monoclinic Cd3HgSSeTe2 (Cm)
functional: TPSS
remark: doubtful: it includes the strain energy of another functional's geometry
ΔE_mix vs. P-42m Cd4SSeTe2 and P-42m Hg4SSeTe2: 1.923 meV/atom